Computed values

## LuBiTa2O8 (space group P2)
r2SCAN results
calculated Eg: 3.57 eV

## molybdenum(III) bromide (space group No. 193), element: Mo
PBEsol+U+V (U and V by linear response) results
largest atomic magnetic moment from PBEsol+U+V: 2.22 μB